Calculated properties

[DFT-PBEsol] Pd4SnBi (space group F-43m): E_f = -0.14 eV atom⁻¹